(010)-oriented Ga$_{4}$AlAs$_{5}$ surface (space group Cm), 8.2 Å film / AM05 / computed smallest valence-to-conduction band gap at the same k-point 1.382 eV; vs measured: Al0.2Ga0.8As (alloy, F-43m): band gap = 1.7 eV (film, host layers of quantum well solar cell)